Within DFT-r2SCAN, LiNi₇O₈ (space group #65) is found to have a crystallographic density D_x of 6.38 g/cm3, a signed distance to the hull of all other phases (positive above) of -2 meV per atom and an atomization energy per atom of 4.82 eV per atom.